Computed values

r²SCAN predicts that an H atom (neighbours Ga at 1.65 Å (which has 3 O), In at 2.07 Å (5 O); nearest O at 2.77 and 2.79 Å) at an O vacancy holding one H (charge +1; as H on metal; the missing O was bonded to 3 In and 1 Ga; nearest metals Ga at 1.9 Å, In at 2.2 Å, In at 2.4 Å, In at 2.6 Å and Zn at 3.3 Å) in low-density a-InGaZnO4 (ρ = 5.53 g/cm³) (remark: such values missed their lab check, which had only other elements; a learned potential made the glass; includes a lasting rearrangement of the glass) has a C_Q(²H) of 0.063 MHz and an asymmetry parameter of the nuclear quadrupole interaction of 0.28.